| compound | system | theory | remark | lg(k/s⁻¹) at 100 °C | lg(k/s⁻¹) at 200 °C | lg(k/s⁻¹) at 300 °C | lg(k/s⁻¹) at 400 °C |
|---|---|---|---|---|---|---|---|
| amorphous SiO₂ surface with an OH density of 4.1 nm⁻² | reaction O-H* + O-Ni(iPr-amd)* → (O)2Ni* + HiPr-amd (later ligand exchange; following O-H* + Ni(iPr-amd)2 → O-Ni(iPr-amd)* + HiPr-amd; the grafted Ni is bonded to one O of the surface; iPr-amd = N,N'-diisopropylacetamidinato), 1.45 nm² simulation cell | transition-state theory on ωB97M-V//r2SCAN+rVV10 | r2SCAN+rVV10 missed its lab check on barriers; may be largely strain; one patch of a glass that a learned potential made; the products lie above the transition state | 11.2 | 11.5 | 11.7 | 11.8 |